First-principles data

the reaction NH3* → NH2* + H* on Ir(111) precovered with 13.6 F per nm², 1.03 nm² cell by optB88-vdW//rev-vdW-DF2 (remark: the same calculation in rev-vdW-DF2 missed its lab check on clean surfaces' barriers; any barrier to entering the layer is left out) -> apparent activation energy relative to the gas-phase reactant -0.79 eV
the gas-phase dissociation MoBr5⁺ → MoBr4⁺ + Br by ωB97M-V//ωB97X-D3(BJ) (remark: not checked against measurements; unsure, as CCSD(T) disagrees; a ground state's spin is unsure) -> 0 K dissociation energy 0.49 eV
polar orthorhombic (Pca21) HfO2 with Gd on 3.12% of the cation sites and Nb on 3.12% of the cation sites, stress-free, one quasi-random Hf30GdNbO64 cell by r2SCAN+rVV10 (remark: not checked against measurements) -> lattice constant a 5.239 angstrom, unit-cell dimension along the b axis 5.027 angstrom, c lattice parameter 5.053 angstrom
low quartz (SiO2), oxygen self-interstitial, net spin 1 μB at charge -1 and 0 μB at charge -2, in a metastable form at charge -1 by DFT (r2SCAN) (remark: such values missed their lab check) -> Franck–Condon energy EFC in final charge state -1, from the ground-state geometry of initial charge state -2 1.73 eV, Huang–Rhys factor S for relaxation in charge state -1 from the geometry of charge state -2 60, ħω_eff, charge state q = -1, along the -1/-2 configuration coordinate 25 meV, Franck–Condon energy EFC in final charge state -2, from the ground-state geometry of initial charge state -1 2.11 eV, Huang–Rhys factor S for relaxation in charge state -2 from the geometry of charge state -1 68, ħω_eff, charge state q = -2, along the -1/-2 configuration coordinate 27 meV